Computed values

According to r²SCAN with HSE06 band edges, Mn on Al's site in AgAlO2 (Pna21) (remark: further charges may be stable) has an emission bandwidth at room temperature for hole capture by a center of charge 0 of 0.52 eV.

At the r²SCAN with HSE06 band edges level, Cl at the O position in Ba₂Ga₆O₁₁ (Pnnm) (Wyckoff site 4g, x = 0.06, y = 0.3, z = 0) (remark: further charges may be stable) shows an emission bandwidth at room temperature for hole capture by a center of charge -1 of 0.66 eV.

At the r²SCAN with HSE06 band edges level, a Sn-on-Ca antisite defect in CaSnF₆ (Fm3̄m) (remark: further charges may be stable) shows an emission bandwidth at room temperature for hole capture by a center of charge 0 of 0.82 eV.

According to r²SCAN with HSE06 band edges, C at the P position in BaP₈ (P1̄) (Wyckoff site 2i, x = 0.1, y = 0.73, z = 0.96) has an emission FWHM at room temperature for electron capture in charge state 0 of 0.27 eV.

At the r²SCAN+rVV10 with HSE06 band edges level, a S vacancy in BaLaAuSeS₂ (Cmcm) (remark: further charges may be stable) shows an emission FWHM at room temperature for electron capture in charge state +2 of 0.49 eV.

At the r²SCAN+rVV10 with HSE06 band edges level, a Se-on-As antisite defect in SbAsSe₃ (Pnma) (remark: further charges may be stable) shows an emission bandwidth at room temperature for hole capture by a center of charge -1 of 0.26 eV.

At the r²SCAN+rVV10 with HSE06 band edges level, C at the P position in Ba₃In₂P₄ (C2/c) (Wyck. 8f, x/a = 0.16, y/b = 0.09, z/c = 0.57) shows an emission FWHM at room temperature for electron capture in charge state 0 of 0.32 eV.

According to r²SCAN with HSE06 band edges, Si on Al's site in CaAl4S7 (Pmn21) (site 4b at 0.12 0.65 0.22) has an emission bandwidth at room temperature for hole capture by a center of charge -1 of 0.58 eV.

At the r²SCAN with HSE06 band edges level, Eu on Sr's site in SrAl2S4 (Fddd) (site 8a at 0.12 0.12 0.12) shows an emission FWHM at room temperature for electron capture in charge state +1 of 0.31 eV.

According to r²SCAN+rVV10 with HSE06 band edges, Mg at the Al position in copper(I) tetrabromoaluminate (CuAlBr₄) (P4̄2c) (remark: further charges may be stable) has an emission FWHM at room temperature for electron capture in charge state 0 of 0.28 eV.

At the r²SCAN with HSE06 band edges level, K at the Ba position in benitoite-type BaSnSi₃O₉ (remark: further charges may be stable) shows an emission FWHM at room temperature for electron capture in charge state 0 of 0.78 eV.

At the r²SCAN with HSE06 band edges level, F at the O position in BiZn₂VO₆ (P1̄) (Wyckoff site 2i, x = 0.36, y = 0.19, z = 0.49) (remark: further charges may be stable) shows an emission bandwidth at room temperature for hole capture by a center of charge 0 of 0.60 eV.